Compound & Symmetry & Theory & Remark & Bulk modulus [GPa] \\
\hline
NbRu6Si5 & Cmmm, orthorhombic & PBEsol & - & 268 \\
NpZn3 & Pm-3m, cubic & SevenNet-l3i5 (machine-learned potential) & not the ground state & 43 \\
Cd2Pb4Se3S3 & P1, triclinic & PET-OMAD-S (machine-learned potential) & - & 49 \\
GaSCl & R3m, rhombohedral & HSE06+D3 & - & 24 \\
Sr2Sc2O5 & P4/mmm, tetragonal & SevenNet-l3i5+D3(BJ) (machine-learned potential) & - & 117 \\
BiY2FeO6 & R3, rhombohedral & MACE-MPA-0 (machine-learned potential) & not the ground state & 135 \\
Ir3Ge4 & R-3m, rhombohedral & MACE-MPA-0 (machine-learned potential) & - & 155 \\
Hf4Pd5In & P4/mmm & PBEsol & - & 146 \\
Ga5Sb2AsTe3 & Pmm2, orthorhombic & PET-OMAD-S (machine-learned potential) & - & 36 \\
ZrTiPt2Si2 & P-4m2, tetragonal & r²SCAN & - & 173 \\
La3Hg2Sn4 & C2/m, monoclinic & PET-OMAD-S (machine-learned potential) & - & 54 \\
Mg3GaN3 & P63/mmc, hexagonal & PET-OMat-S (machine-learned potential) & - & 91 \\
NaLiInSbS4 & P2/m & PET-OMAD-S (machine-learned potential) & - & 48 \\
Se2Te & C2, monoclinic & HSE06+D3 & doubtful: it relaxed to a cell whose proportions differ from the given one's by over 8% & 13 \\
BeCu2SiS4 & Ama2, orthorhombic & PET-OMAD-S (machine-learned potential) & - & 92 \\
UNiSn2 & P4/nmm & PET-OMat-S (machine-learned potential) & not the ground state & 80 \\